Computed values

We ran WC on Ge1 Si9 Sn2 [Cm] (remark: doubtful: the gap is so narrow that the bands may be inverted) and found that its hole mass (harmonic mean over directions) is 0.167 m_e. When Pb1 Sc2(10-10) surface [P6_3/mmc] (4.4 Å thin film) is calculated with SevenNet-0 (machine-learned potential), the surface energy is 1.10 J/m2.